Task: estimate the DFT (PBEsol) result for SrTiO3 perovskite with 2 In on Ti sites and 1 oxygen vacancy per 4 f.u. (lowest-energy configuration found, relaxed to zero stress, space group Cm) (remark: not checked against measurements).
Answer: lowest zone-center optical phonon (19-atom cell, no LO-TO splitting) 40 cm-1 and highest zone-center optical phonon (19-atom cell, no LO-TO splitting) 788 cm-1

Task: estimate the r2SCAN meta-GGA result for an O atom (bonded to 1 In, 1 Ga and 1 Zn; 2.94 Å from the defect) at an O vacancy holding one H (charge +1; as H on metal; the missing O was bonded to 1 In, 2 Ga and 1 Zn; nearest metals Ga at 1.8 Å, Zn at 2.0 Å, Ga at 2.3 Å, In at 2.6 Å and In at 3.3 Å) in amorphous 2:1:3 indium-gallium-zinc oxide (remark: not checked against measurements; a learned potential made the glass; without the cell's charged background, about 0.2 eV higher per unit of positive charge; with the core hole its sign may differ).
Answer: initial-state O 1s binding-energy shift (relative to its element's mean in the defect-free film) 0.07 eV and initial-state O 1s binding-energy shift (relative to the same atom without the defect) -0.12 eV

Q: What does HSE06 (relaxed in HSE06) give for F on O's site in amorphous In-Ga oxide (In:Ga = 3:1) (at an O site originally bonded to Ga at 1.85 Å, In at 2.17 Å, In at 2.31 Å, In at 2.32 Å, Fermi level at the conduction band minimum, against ½F2 and ½O2) (remark: a learned potential made the glass; not checked against measurements; one site in one model)?
A: The formation energy (charge +1) is -0.61 eV.

Q: What does optB88-vdW//rev-vdW-DF2 give for CH3C(O)CHCCH2/PtSi(011), Si-terminated, axes b < a < c (remark: the same calculation in rev-vdW-DF2 missed its lab check on binding energies)?
A: The harmonic free energy of adsorption at 10 Pa (200 °C) is -1.74 eV, the harmonic free energy of adsorption at 10 Pa (300 °C) is -1.42 eV and the harmonic free energy of adsorption at 10 Pa (400 °C) is -1.10 eV.

Task: estimate the PBE0-D3(BJ)/SMD//B3LYP-D4 result for Ge–Si bond oxidation in GeH2(SiH3)-SiH3 (SiGe cluster model) by aqueous HOCl (one-step oxidation pathway at c_etchant = 1 M, model with 3 additional explicit H₂O) (remark: this method missed its lab check; the change with temperature is unreliable; ωB97M-V's barriers for Ge and SiGe are far above those from measured etch rates).
Answer: log10 of the Eyring rate per bond in s⁻¹ (80 °C, 1 mol/L of etchant) -1.4

Task: estimate the harmonic transition-state theory on RPBE//rev-vdW-DF2 result for the decomposition of surface-bound CH3NC(CH3)NCH2 to surface-bound CH3NC(CH3)NCH and hydrogen adatom on Ru(10-11).
Answer: log10 of the forward rate constant in s⁻¹ (200 °C) 11.1, log10 of the forward rate constant in s⁻¹ (300 °C) 11.4, log10 of the forward rate constant in s⁻¹ (400 °C) 11.6, log10 of the backward rate constant in s⁻¹ (300 °C, per site at unit coverages) 6.3 and log10 of the reaction probability per collision from the gas (300 °C) 0.0

Q: What does rev-vdW-DF2 give for P_1 on monolayer MoS2 (remark: the same calculation in r2SCAN+rVV10 missed its lab check on barriers)?
A: The hopping diffusion barrier in the easiest direction is 0.480 eV.

Q: What does r2SCAN meta-GGA give for wurtzite AlN with As on 4.17% of the anion sites (stress-free, Al48N46As2 cell, single domain) (remark: not checked against measurements)?
A: The elastic constant C11 is 382 GPa, the elastic constant C12 is 134 GPa, the elastic constant C13 is 97 GPa, the elastic constant C33 is 375 GPa and the elastic constant C44 is 115 GPa.

Task: estimate the rev-vdW-DF2 result for CH2NCH* -> CH2NC* + H* on δ-Ni2Si(100) with Ni termination, in the b < a < c setting.
Answer: C-H distance in the transition state (breaking bond) 1.29 Å, magnitude of the transition state's imaginary frequency (rigid slab) 379 cm-1, net Bader charge on the adsorbate in the transition state -0.58 e and zero-point correction to the forward barrier -0.13 eV

Q: What does DFT (PBEsol) give for a 6-atom Al cluster on Ir(111) (lowest form found, unreacted with the surface) (remark: the same calculation in r2SCAN+rVV10 missed its lab check)?
A: The binding energy per atom against isolated adatoms (positive if bound) is 0.23 eV, the energy per atom relative to the bulk metal is -1.13 eV, the binding energy per atom against free atoms (positive if bound) is 4.94 eV, the energy to split into adsorbed clusters of 4 and 2 atoms is 0.71 eV and the energy to split into adsorbed clusters of 3 and 3 atoms is 0.38 eV.

Q: What does r2SCAN+rVV10 give for one HF molecule in silicon (amorphous, hydrogenated, 10 at.% H, cell formula H12Si108) (at one cell's bottleneck, in a ring of 16 Si atoms, centred 1.39 Å from the nearest atom of the undisturbed glass, closest contact H to H 1.22 Å, at the transition state) (remark: a learned potential made the glass; for the intact gas, which may also react with the glass)?
A: The Bader charge of the molecule is -0.12 e, the bond length in the molecule is 0.970 Å, the largest displacement of an atom of the glass is 0.76 Å and the strain energy of the glass is 0.58 eV.

Q: What does r2SCAN + T-matrix and Boltzmann transport give for a H interstitial defect in alpha-GaN (q = -1, defect density 1×10²⁰ cm⁻³, without phonon-carrier scattering, orientational average) (remark: this method missed its lab check on dopants that give free carriers; the defect's scattering is probably a little low)?
A: The lattice thermal conductivity at 300 K (free paths limited by boundaries to 20 nm) is 18.1 W/(m K), the lattice thermal conductivity at 300 K (free paths limited by boundaries to 100 nm) is 44.3 W/(m K) and the lattice thermal conductivity at 300 K (free paths limited by boundaries to 1000 nm) is 92.3 W/(m K).